DFT results

| formula | system | functional | remark | Fermi level position above the SnO VBM where the stable charge state changes between +1 and 0 [eV] |
|---|---|---|---|---|
| interstitial H near the interface of amorphous Al2O3 on SnO(001) | depth 0.0 Å in SnO from interface 1, O-bonded (1) at charge +1, Sn-bonded (1) at charge -1 | HISS | one site in one model; one charge is only metastable; includes a wider rearrangement of the stack; the H stays a proton, with its electrons on the stack's own atoms; the same calculation in HSE06 missed its lab check | 0.80 |